We ran hybrid DFT (HSE06) on W9TeO30 (P21, #4) and found that its E_form is -1.98 eV/atom.

When Y5Ni10Al2(10-1) (Cm, #8) (non-spin-polarized) is calculated with DFT (r2SCAN), the γ_surf is 1.58 J/m2.

We ran hybrid DFT (HSE06) on Ba4O(O2)3 (C2/m, #12) and found that its calculated smallest valence-to-conduction band separation at the same k-point is 3.93 eV, its calculated density is 5.61 g/cm3 and its decomposition energy (negative if stable) is -4 meV per atom.

When Hf6NiPd (Pm-3, #200) is calculated with DFT (r2SCAN), the volume per atom is 19.3 Å3/atom.

When Pb11In6SnTe12I6(011) (P2, #3) is calculated with r2SCAN+rVV10, the γ_surf is 0.33 J/m2.

When CuAl3O6 (P-1, #2) is calculated with hybrid DFT (HSE06), the calculated bandgap energy is 2.76 eV.

When Mg2GaF7(001) (P42/mnm, #136) is calculated with DFT (r2SCAN), the adsorption energy of CO calculated with this run's functional is -0.78 eV.

When V2Cd2C(0001) (P-3m1, #164) is calculated with the study of adsorption in HSE06+D4 (starting from r2SCAN's structures), the HSE06-D4 E_ad of O is 1.49 eV.

When Zr2IrPd2Cd2(001) (I4/mmm, #139) is calculated with DFT (r2SCAN), the workfunction is 3.53 eV.

We ran DFT (r2SCAN) on Ni3AuN (Pm-3m, #221) (species: O2) and found that its energy released on O2 uptake is 4.52 eV per molecule and its O2 uptake by weight in the first reaction step is 12.4 %.

When ZrSi (zirconium monosilicide) (Cmcm, #63) is calculated with DFT (r2SCAN), the average surface energy of the equilibrium crystal shape is 1.17 J/m2, the relative area of the most exposed facet family in the Wulff construction is 66 %, the flatness of the Wulff construction is 1.18, the elongation of the Wulff shape is 1.02, the particle sphericity from the Wulff construction is 0.83 and the formation energy ΔE_f for a 5 nm crystallite is -0.603 eV/atom.

We ran DFT (r2SCAN) on the (230) surface of In3GaN4 (Pmn21) and found that its γ_surf is 1.59 J/m2.

When FeGaAlSe4 (I-4) (gap: HSE06, wavelength: 589, thickness: 500) is calculated with an independent-particle absorption spectrum (r2SCAN, shifted to HSE06's gap), the calculated energy of the absorption threshold above the fundamental gap is 0.16 eV, the n(589 nm) is 2.40 and the birefringence at 589 nm is 0.018.

When HfNb9C2P7SBr (R3m, #160) is calculated with r2SCAN+D4, the E_form is -1.09 eV/atom.

We ran hybrid DFT (HSE06) on BaCu4Se3 (P4/mmm, #123) and found that its calculated bandgap energy is 0.89 eV.

When Ag2CdSiO4(010) (Pc, #7) is calculated with r2SCAN+rVV10, the γ_surf is 0.78 J/m2.